DFT results

Bi4In2S9 (space group P-3c1), N on S's site, site 12g at 0.03 0.35 0.91 / r²SCAN+rVV10 with HSE06 band edges / (+1/−1) level relative to the valence band maximum: 0.11 eV / (+1/−1) level's depth below the conduction band minimum: 1.15 eV